Calculated properties

## LiPdGa (11-20) surface in P-3m1
r²SCAN results
work function: 4.17 eV

## Sc2PtB3C3Bi in R3, temperature: 300
r²SCAN results
lattice thermal conductivity in its best direction at 300 K by the Boltzmann equation in r2SCAN: 25.19 W/(m K)
mean lattice thermal conductivity with one isotope of each element at 300 K by the Boltzmann equation in r2SCAN: 21.99 W/(m K)
share of the heat-carrying phonons' scattering that is by four-phonon collisions at 300 K by the Boltzmann equation in r2SCAN: 5.4 %
free path beyond which half of the heat is carried at 300 K by the Boltzmann equation in r2SCAN: 24.0 nm
lattice thermal conductivity along a at 300 K by the Boltzmann equation in r2SCAN: 25.19 W/(m K)
lattice thermal conductivity along b at 300 K by the Boltzmann equation in r2SCAN: 25.19 W/(m K)